Computed values

According to r²SCAN, interstitial O near the a-SiO2/a-InGaZnO4 interface in structure model 2 (inside the amorphous SiO2 film, 1.1 Å off interface 2, +1 state bonded to 1 indium and 1 oxygen, -2 state bonded to 3 indium) (remark: one site in one model; the glass itself may hold the carrier; includes a wider rearrangement of the stack; the defect moves or rebonds away from this site; the same calculation in HSE06 missed its lab check) has a transition level above valence band of amorphous InGaZnO4 (0/-2) of 0.89 eV.